compound & symmetry & method & result \\
\hline
CuRuO$_3$F & P$\bar{1}$, #2 & r2SCAN+U & mean Bader basin volume (Cu) 10.2 Å³; mean Bader basin volume (Ru) 10.2 Å³; mean Bader basin volume (O) 12.3 Å³; mean Bader basin volume (F) 12.7 Å³ \\
RbInTe & Cmcm & r2SCAN+rVV10 & electrons per atom (filled shells, Rb 4p) 6.0; band centre from the Fermi level (filled shells, Rb 4p) -12.38 eV; electrons per atom (filled shells, In 5s) 1.3; band centre from the Fermi level (filled shells, In 5s) -5.63 eV; electrons per atom (filled shells, In 5p) 1.8; electrons per atom (filled shells, Te 5s) 1.7 \\
BaZn$_2$AlSi & I4mm, #107 & r²SCAN & resistivity times mean free path along worst axis 25.4 ×10⁻¹⁶ Ω m² \\
MnTiTe$_4$ & P$\bar{3}$m1, #164 & r2SCAN+rVV10 & site moments (Mn) 3.53 μB; site moments (Ti) 0.09 μB \\
Y$_3$PdAl$_3$Si$_2$ & P$\bar{6}$2m, #189 & r²SCAN & permittivity at 633 nm (ε1) 9.0; permittivity at 633 nm (ε2) 23 \\
BaLaNiTe3 & Cmcm & r2SCAN+rVV10 & hole mass (along a) 0.50 m_e; hole mass (along c) 0.81 m_e; hole mass (along b) 1.9 m_e \\
Br2 Ce1 Cs2 I4 & C2/m & r2SCAN+rVV10 & mean Bader charge (Cs) 0.84 e; mean Bader charge (Ce) 1.91 e; mean Bader charge (I) -0.59 e; mean Bader charge (Br) -0.63 e \\
RaZnOS & Cmcm, #63 & r²SCAN & mean Bader basin volume (Ra) 27.5 Å³; mean Bader basin volume (Zn) 11.8 Å³; mean Bader basin volume (O) 14.7 Å³; mean Bader basin volume (S) 28.9 Å³ \\
ScAl$_2$F$_9$ & P$\bar{3}$m1, #164 & r²SCAN & electrons per atom (filled shells, Sc 3d) 1.0; band centre from the valence band top (filled shells, Sc 3d) -2.50 eV; electrons per atom (filled shells, Al 3p) 0.5; band centre from the valence band top (filled shells, Al 3p) -3.39 eV; electrons per atom (filled shells, F 2p) 5.7; band centre from the valence band top (filled shells, F 2p) -1.82 eV \\
Ce$_3$RhPt$_2$InPb$_2$ & Amm2, #38 & r²SCAN & magnetisation 0.053 T; spin polarisation at Fermi level 11 % \\
FrK$_2$Au$_3$Sb$_2$ & R$\bar{3}$m, #166 & HSE06 & calculated band gap 1.31 eV \\
layered LiFeO$_2$ & - & r2SCAN+U & mean Bader basin volume (Li) 3.0 Å³; mean Bader basin volume (Fe) 7.4 Å³; mean Bader basin volume (O) 13.1 Å³ \\
Ni$_4$Rh$_3$Ir$_2$ & C2/m, #12 & r²SCAN & electrons per atom (filled shells, Ni 3d) 8.7; band centre from the Fermi level (filled shells, Ni 3d) -2.22 eV; electrons per atom (filled shells, Rh 4d) 8.2; band centre from the Fermi level (filled shells, Rh 4d) -3.09 eV; electrons per atom (filled shells, Ir 5d) 7.9; band centre from the Fermi level (filled shells, Ir 5d) -3.71 eV \\
Ag$_{13}$Al$_2$ & P$\bar{1}$, #2 & r²SCAN & states at the Fermi level per eV per atom of its element (Ag 4d) 0.044; states at the Fermi level per eV per atom of its element (Al 3p) 0.52 \\
HfVO$_4$ & C2/m, #12 & r2SCAN+U & bulk over shear modulus 2.87; longitudinal sound speed 5.97 km/s; transverse sound speed 2.91 km/s; mean sound speed 3.27 km/s; Debye temperature 415 K; minimum lattice thermal conductivity 1.2 W/(m K) \\
TlBiNiCl$_6$ & P312, #149 & r2SCAN+U+rVV10 & formation energy -1.08 eV/atom \\
CaP & P$\bar{6}$2m, #189 & r²SCAN & electrons per atom (filled shells, P 3p) 4.5; band centre from the valence band top (filled shells, P 3p) -2.57 eV \\
CsK$_2$CeBr$_6$ & P2$_1$/c, #14 & r2SCAN+U & calculated least direct gap 2.16 eV \\
La$_6$PdCl$_{11}$ & C2/m, #12 & HSE06 & calculated least direct gap 0.53 eV \\
Sr$_2$Mg$_3$Pd$_4$ & Cmce, #64 & r²SCAN & resistivity times mean free path along worst axis 30.6 ×10⁻¹⁶ Ω m² \\
Bi2 Fe1 O6 Sn1 & P2$_{1}$/c & r2SCAN+U & distance to the next valence band of its spin 0.72 eV \\
Ba$_3$Ir$_2$Ga$_3$ & Cmcm, #63 & r²SCAN & colour CIELAB (L*) 77; colour CIELAB (a*) 0.00; colour CIELAB (b*) 2; colour CIELAB (C*) 2 \\
VPd$_2$Pt$_4$ & C2/m, #12 & r²SCAN & states at the Fermi level 0.91 per eV per atom \\
Tl$_2$In$_2$SnCl$_6$ & C2/m, #12 & r2SCAN + spin-orbit coupling & valence spin splitting 0.00 meV; valence spin splitting coefficient α 0.00 eV Å; conduction spin splitting 0.00 meV; conduction spin splitting coefficient α 0.00 eV Å \\